Computed values

At the TASK level, NiCo$_{4}$Fe (No. 156) shows a density of electronic states g(E) within roughly 0.2 eV on either side of the Fermi level of 0.735 states/eV per atom, a spin polarization near E$_{F}$ of -67.67 % and a largest local spin magnetic moment μ$_{spin}$ of 2.867 Bohr magnetons.

At the OFR2 level, YRu2Ga3 (P6/mmm) shows a density of electronic states g(E) within roughly 0.2 eV on either side of the Fermi level of 1.054 states/eV per atom.

According to DFT-LDA, ZnMgSi (No. 189) has a density of electronic states g(E) within roughly 0.2 eV on either side of the Fermi level of 0.272 states/eV per atom.

At the r2SCAN meta-GGA level, Cu3Au-type Pt$_{3}$Mn ((110) in-plane biaxial strain of -0.8%) shows a density of electronic states g(E) within roughly 0.2 eV on either side of the Fermi level of 0.694 states/eV per atom, a mean Fermi velocity ⟨v$_{F}$⟩ of 4.816 10⁵ m/s, a spin polarization near E$_{F}$ of 21.45 %, a largest local spin magnetic moment μ$_{spin}$ of 4.116 Bohr magnetons, a strain energy of 2.344 meV/atom and a mean biaxial stress (tension positive) of -3.182 GPa. Experiment gives unstrained Pt3Mn (Cu3Au type, Pm-3m) an ordered moment of 3.6 μB (for Mn, 77 K, atomically ordered).

According to HSE06 hybrid DFT, B19 IrMo (No. 51) (ε_[001] = -1%, uniaxial) has a density of electronic states g(E) within roughly 0.2 eV on either side of the Fermi level of 0.513 states/eV per atom, a mean Fermi velocity ⟨v$_{F}$⟩ of 6.824 10⁵ m/s, a strain energy of 2.471 meV/atom and a uniaxial stress σ (positive in tension) of -5.555 GPa.

At the HSE06 hybrid DFT level, inverse Heusler CoFe$_{2}$Si (No. 216) ((001) in-plane biaxial strain of -0.75%) (remark: doubtful: the cells may be in different spin or electronic states, so their differences needn't come from the stated change) shows a density of electronic states g(E) within roughly 0.2 eV on either side of the Fermi level of 0.131 states/eV per atom, a spin polarization near E$_{F}$ of 80.14 %, a largest local spin magnetic moment μ$_{spin}$ of 3.182 Bohr magnetons, a strain energy of -52.60 meV/atom and a mean biaxial stress (tension positive) of 2.909 GPa.

At the TPSS level, Al$_{2}$Y (No. 191) shows a density of electronic states g(E) within roughly 0.2 eV on either side of the Fermi level of 0.406 states/eV per atom and a mean Fermi velocity ⟨v$_{F}$⟩ of 5.831 10⁵ m/s.

At the HSE06 hybrid DFT level, SnAuZr$_{6}$ (No. 200) shows a density of electronic states g(E) within roughly 0.2 eV on either side of the Fermi level of 0.504 states/eV per atom.

According to HSE06 hybrid DFT, AgB (No. 166) has a density of electronic states g(E) within roughly 0.2 eV on either side of the Fermi level of 0.203 states/eV per atom.

According to rSCAN, A15 SnNb$_{3}$ (No. 223) (ε_[111] = -1%, uniaxial) has a density of electronic states g(E) within roughly 0.2 eV on either side of the Fermi level of 1.378 states/eV per atom.

At the DFT-LDA level, AuNiHf$_{2}$ (No. 99) shows a density of electronic states g(E) within roughly 0.2 eV on either side of the Fermi level of 0.611 states/eV per atom and a mean Fermi velocity ⟨v$_{F}$⟩ of 3.914 10⁵ m/s.

At the revTPSS level, MoRuIrO6 (P3m1) (-1% biaxial strain in the (0001) plane) shows a density of electronic states g(E) within roughly 0.2 eV on either side of the Fermi level of 0.298 states/eV per atom, a spin polarization near E$_{F}$ of -5.38 % and a largest local spin magnetic moment μ$_{spin}$ of 1.643 Bohr magnetons.

According to HISS, Zr2Ti2GeSi (P4mm) (+2% biaxial strain in the (001) plane) has a density of electronic states g(E) within roughly 0.2 eV on either side of the Fermi level of 0.545 states/eV per atom, a strain energy of 10.60 meV/atom and a mean biaxial stress (tension positive) of 5.204 GPa.

According to mBEEF, Nb$_{3}$V$_{2}$N$_{5}$ (No. 187) has a density of electronic states g(E) within roughly 0.2 eV on either side of the Fermi level of 0.138 states/eV per atom.

According to TPSS, RhNiBaGe$_{2}$ (No. 119) has a density of electronic states g(E) within roughly 0.2 eV on either side of the Fermi level of 0.606 states/eV per atom.

At the HSE03 level, V$_{3}$Se (No. 223) (lattice parameters set to Nb$_{3}$Se values) shows a density of electronic states g(E) within roughly 0.2 eV on either side of the Fermi level of 0.803 states/eV per atom.

At the PBEsol+SOC level, rutile NbO$_{2}$ (No. 136) shows a density of electronic states g(E) within roughly 0.2 eV on either side of the Fermi level of 0.497 states/eV per atom.

According to DFT (PBEsol), CoPtO$_{2}$ delafossite (strained +4.5% in shear between [1$\bar{1}$00] and [11$\bar{2}$0]) has a density of electronic states g(E) within roughly 0.2 eV on either side of the Fermi level of 0.182 states/eV per atom, a mean Fermi velocity ⟨v$_{F}$⟩ of 5.907 10⁵ m/s, a direction-averaged ω$_{p}$ of 4.632 eV, an orientation-averaged ρλ product of 20.22 10⁻¹⁶ Ω m², a strain energy of 6.495 meV/atom and a shear component of the stress tensor of 4.707 GPa.

At the DFT (PBEsol) level, CuPt$_{2}$Hf (No. 123) shows a density of electronic states g(E) within roughly 0.2 eV on either side of the Fermi level of 0.611 states/eV per atom, a mean Fermi velocity ⟨v$_{F}$⟩ of 3.584 10⁵ m/s, a Voigt–Reuss–Hill shear modulus of 66.20 GPa, a Young's modulus (Voigt–Reuss–Hill average) of 180.3 GPa, a C11 of 286.3 GPa and a C12 of 188.9 GPa.

At the HSE06 hybrid DFT level, GaPtTi$_{6}$ (No. 200) shows a density of electronic states g(E) within roughly 0.2 eV on either side of the Fermi level of 0.620 states/eV per atom.

At the r2SCAN+rVV10 level, Pd2AgSb (Fm-3m) shows a density of electronic states g(E) within roughly 0.2 eV on either side of the Fermi level of 0.455 states/eV per atom and a mean Fermi velocity ⟨v$_{F}$⟩ of 6.976 10⁵ m/s.

According to BEEF-vdW, In$_{2}$Se (No. 164) (lattice parameters set to In$_{2}$Te values) has a density of electronic states g(E) within roughly 0.2 eV on either side of the Fermi level of 0.058 states/eV per atom.

At the DFT (PBEsol) level, Y$_{2}$SiSe (No. 141) shows a density of electronic states g(E) within roughly 0.2 eV on either side of the Fermi level of 0.220 states/eV per atom, a Voigt–Reuss–Hill shear modulus of 48.23 GPa, a Young's modulus (Voigt–Reuss–Hill average) of 119.6 GPa, a C11 of 194.9 GPa, a C12 of 20.39 GPa and a C13 of 20.21 GPa.

At the r2SCAN meta-GGA level, Ni5Al (Cmmm) shows a density of electronic states g(E) within roughly 0.2 eV on either side of the Fermi level of 0.751 states/eV per atom, a spin polarization near E$_{F}$ of -51.88 % and a largest local spin magnetic moment μ$_{spin}$ of 0.527 Bohr magnetons.